We ran LDA on the (110) surface of NiAu4 (I4/m) (13.4 Å film) and found that its near-Fermi-level density of states (DOS, window half-width ≈ 0.2 eV) is 0.549 states/eV per atom.
When BaAuSn (P6_3/mmc) is calculated with rev-vdW-DF2 (remark: doubtful: it includes the strain energy of another functional's geometry), the ΔHf is -0.66 eV/atom.
When neutral Cs_Rb in Cs2RbGaF6 (Fm-3m) (calculated in a cell of 40 atoms) is calculated with r²SCAN, the average outward breathing displacement of the defect's nearest neighbours is 0.034 Å and the displacement d_max of the most displaced host atom is 0.034 Å.
When a neutral Ta-on-La antisite in Sr2LaTaO6 (P21/c) (40-atom cell, from the pure elements) is calculated with GGA-PBEsol, the formation energy is 3.65 eV.
When B4PAs2Sb (Cm) is calculated with HISS+SOC, the calculated band-gap energy is 1.66 eV.
When the (110) surface of La2AuP2O (C2/m) (8.0 Å film) is calculated with HSE, the ionization potential (IP) is 3.20 eV.
We ran optPBE-vdW on Ba2PtPdGa6(11-20) surface (R-3m) (film thickness 13.1 Å) and found that its E_vac − EF is 3.77 eV.
When the (110) surface of Sc2AgGa (P4/mmm) (4.7 Å film) is calculated with r²SCAN, the surface energy per unit area is 1.25 J m⁻².
When Pt_Co in TaNbRu5Co (P4/mmm) (on 1 of 4 sublattice sites) is calculated with HSE, the near-Fermi-level density of states (DOS, window half-width ≈ 0.4 eV) is 0.803 states/eV per atom.
When CsKTi2O12I2 (C2) is calculated with GGA-PBEsol (remark: doubtful), the reciprocal of the direction-averaged inverse hole effective mass is 3.612 m0.
We ran r²SCAN on TiIr2 (Cmmm) and found that its lattice parameter a is 3.875 Å, its b-axis length is 11.92 Å, its unit cell dimension c is 3.789 Å, its ρ_calc is 16.41 g/cm3, its avg. NN distance rNN is 2.678 Å and its min. internuclear distance is 2.654 Å.
When FeCo2 (P4/mmm) is calculated with r²SCAN, the near-Fermi-level density of states (DOS, window half-width ≈ 0.4 eV) is 0.648 states/eV per atom, the spin polarization P close to the Fermi level is -59.03 % and the maximum local spin moment is 3.019 μB.